DFT results

With PBE+D3(BJ), we obtain for a sheet of InSbTe3 in R3m (1 layer) a cleavage energy of 0.5 J/m².

Calculations on a H(i)^0 center in NaCl-type yttrium arsenide (32-site supercell) with WC yield a density of states within about 0.4 eV of the Fermi level of 0.139 states/eV per atom.

With LDA, we obtain for a thin (100)-oriented layer of platinum digermanide (~12 Å thick, outermost Ge replaced by Al) a density of states within about 0.2 eV of the Fermi level of 0.527 states/eV per atom.

With PBE, we obtain for ZrMoSi in Fmmm a lattice constant a of 5.176 Å, a lattice constant b of 8.447 Å, a lattice constant c of 9.078 Å, a density of 7.205 g/cm³, a mean distance to the nearest neighbour of 2.637 Å and a shortest distance between two atoms of 2.588 Å.